Simulation summary

r²SCAN gives CoBe3Zn2 (R-3m) a net magnetization of 0.0 μB per atom.
BEEF-vdW predicts that niobium(V) oxide (Nb2O5) (P42/m) has a net magnetization of 0.0 μB per atom.
r2SCAN+rVV10 predicts that Na2Li2Ru7Ga2Al6 (I4/mmm) has a net magnetization of 0.0 μB per atom.
r²SCAN predicts that LaNi2P2 (I4/mmm) has a net magnetization of 0.0 μB per atom.
r²SCAN predicts that Ni4SnSb12 (Im-3) has a net magnetization of 0.0 μB per atom.
r²SCAN predicts that manganese ditelluride (MnTe2) (Pnnm) has a net magnetization of 0.0 μB per atom.
r²SCAN predicts that copper(I) hexafluoroantimonate (CuSbF6) (Fm-3m) has a net magnetization of 0.0 μB per atom.
r²SCAN predicts that indium aluminum fluoride (InAl2F9) (P321) has a net magnetization of 0.0 μB per atom.
r²SCAN predicts that Zr3Pt2CuIn2Sb (Cm) has a net magnetization of 0.0 μB per atom.
r²SCAN predicts that La2(CN2)3 (R-3c) has a net magnetization of 0.0 μB per atom.
r2SCAN+rVV10 gives the Ba-Pd-Bi compound BaPd8Bi24 (Pm-3) a net magnetization of 0.0 μB per atom.
r²SCAN gives lead zinc beryllium telluride (PbZn8Be23Te32) (P-42m) a net magnetization of 0.0 μB per atom.
r²SCAN gives tantalum vanadium boride (TaVB2) (Cmcm) a net magnetization of 0.0 μB per atom.
r2SCAN+rVV10 gives potassium scandium sulfide (KSc3S4) (R-3m) a net magnetization of 0.0 μB per atom.
r²SCAN gives magnesium ruthenium zinc silicide (MgRu16Zn2Si) (C2/m) a net magnetization of 0.0 μB per atom.
r2SCAN+rVV10 gives ordered CsSe0.5S0.5 (P21/c) a net magnetization of 0.0 μB per atom.
r²SCAN gives palladium iridium telluride (Pd5IrTe4) (C2) a net magnetization of 0.0 μB per atom.
r²SCAN gives GaTh2SiSe2 (Immm) a net magnetization of 0.0 μB per atom.
r2SCAN+rVV10 predicts that MgCdAsCl (I212121) has a net magnetization of 0.0 μB per atom.
r²SCAN predicts that beryllium hafnium oxide (BeHfO3) (Pnma) has a net magnetization of 0.0 μB per atom.
r²SCAN gives the Ta-Au compound Ta3Au (P4/nmm) a net magnetization of 0.0 μB per atom.
r2SCAN+U predicts that CoTi4(PO4)6 (R-3) (remark: the magnetic order is undecided) has a net magnetization of 0.1 μB per atom.
r2SCAN+rVV10 predicts that Gd8O11(O2) (P2/m) (remark: the magnetic order is undecided) has a net magnetization of 0.0 μB per atom.
r²SCAN predicts that potassium tungsten oxide (KWO3) (Pn-3) has a net magnetization of 0.0 μB per atom.
r²SCAN predicts that Ta12InGa3C8Sb (P3m1) has a net magnetization of 0.0 μB per atom.
r²SCAN predicts that Pd3As2P4 (Pbca) has a net magnetization of 0.0 μB per atom.
r²SCAN predicts that europium beryllium oxide (EuBe3O4) (P-62c) (remark: the magnetic order is undecided) has a net magnetization of 0.9 μB per atom.
r²SCAN gives the Tm-Ru compound Tm5Ru2 (C2/c) (remark: 4f moments left out) a net magnetization of 0.0 μB per atom.
r2SCAN+rVV10 gives Y2CClF (P321) a net magnetization of 0.0 μB per atom.
r²SCAN gives Ti5Si3N (P63/mcm) a net magnetization of 0.0 μB per atom.
r2SCAN+rVV10 predicts that Ag2CdSiTe3Se (Cm) has a net magnetization of 0.0 μB per atom.
r2SCAN+rVV10 gives lithium barium aluminum nitride (LiBaAl3N4) (Cm) a net magnetization of 0.0 μB per atom.